According to r²SCAN, Si substituting for Al at the Σ5 (310)[001] symmetric tilt grain boundary in IrAl with the CsCl structure (Al-site substitution at the loosest site, GB area per solute 0.85 nm²) (remark: not checked against measurements) has a solute binding energy relative to a substitutional site in bulk IrAl, negative if bound of -0.30 eV.